r²SCAN run on La3IrNi2Sn3 in P-62m finished: a-axis lattice constant = 7.484 Å, c = 4.185 Å, ρ = 8.856 g/cm3, average distance from each atom to its closest neighbor = 2.906 Å, shortest interatomic distance d_min = 2.803 Å
GGA-PBEsol run on NaAg3TiSe4 in P-43m, Cl substituting for Se, 1 in 16 finished: net μ_spin per cell = 0.926 μB, highest spin moment of any atom = 0.595 μB
r²SCAN run on Mg3HfCo8 in P3m1, neutral Hf-on-Co antisite (site 4 of 4), 36-atom cell finished: mean radial shift ⟨Δr⟩ of the defect's first neighbours (negative if inward) = 0.095 Å, largest atomic shift in the host crystal = 0.157 Å
HSE run on Cs2 F6 Tl1 V1, film with its surfaces parallel to the (110) planes, ~13 Å thick, outermost F replaced by H (remark: doubtful: the result may have an error that comes from the set-up or the analysis) finished: highest spin moment of any atom = 1.662 μB
r²SCAN run on O8 Si1 Ti3 in P2/m, monoclinic, Pd on the Si site, sublattice concentration 1/4 finished: a-axis lattice constant = 4.520 Å, b-axis lattice constant = 2.904 Å, c = 9.068 Å, ⟨d_NN⟩ (dopant site, 6-fold coordination) = 1.987 Å, volumetric strain based on volume per atom = 1.750 %
HSE03 run on Ca2AgIn5 in I4/mmm, neutral Ca vacancy, 32-atom cell finished: DOS near E_F (about ±0.4 eV) = 0.434 states/eV per atom
r2SCAN+rVV10 run on Al5 P1 Sb4 in Cm, monoclinic, Ge on the P site, sublattice concentration 1/5 (remark: doubtful) finished: substitution energy = 1.68 eV
HSE run on Al1 Cu4 In5 Ni4 in Amm2, orthorhombic finished: calculated E_gap = 0.00 eV
PET-OMAD-S (machine-learned potential) run on MnAl6 in Cmcm, Au substituting for Al (site 1 of 3), 1 in 24 finished: substitution energy = -0.46 eV
TM run on delafossite YCuO₂ in R3̄m, rhombohedral, Ta on the Y site, sublattice concentration 1/7 (remark: doubtful: the moment doesn't fit the electron count, so bands are partly filled on this k-mesh) finished: net μ_spin per cell = 0.968 μB, highest spin moment of any atom = 0.599 μB
SevenNet-l3i5 (machine-learned potential) run on Co4 Ni1 in I4/mmm, tetragonal finished: volume = 10.8 Å^3/atom
HSE run on AmCl3 in P63/m, (0001) surface, 4.1 Å film (remark: doubtful) finished: E_vac − E_CBM = 5.32 eV